[non-SCC DFTB+LJ (tight binding)] molybdenite (MoS2) in No. 194, biaxially strained by +0.75% in the (0001) plane: calculated largest spacing between adjacent energy levels near the Fermi level = 1.647 eV, calculated gap between the highest occupied and lowest unoccupied levels = 1.647 eV